First-principles data

* orthorhombic lutetium aluminum silicide LuAlSi (Cmcm), (100) single crystal, transport along [001], fully diffuse surface scattering (p = 0): r²SCAN + a Boltzmann size-effect model (remark: not checked against measurements; its bulk resistivity comes from a calculation that missed its lab check) film resistivity ρ at t = 5 nm, T = 295 K 41.7 μΩ cm, film resistivity ρ at t = 10 nm, T = 295 K 28.2 μΩ cm, film resistivity ρ at t = 20 nm, T = 295 K 20.7 μΩ cm
* TaIr (Pmma), (010) top surface, current in that plane and perpendicular to [001], single crystal with fully diffuse surfaces: PBEsol + a Boltzmann size-effect model (remark: not checked against measurements; its bulk resistivity comes from a calculation that missed its lab check; the lattice has imaginary phonons at 295 K in one or more functionals) film resistivity ρ at t = 5 nm, T = 295 K 53.1 μΩ cm, film resistivity ρ at t = 10 nm, T = 295 K 49.0 μΩ cm, film resistivity ρ at t = 20 nm, T = 295 K 47.0 μΩ cm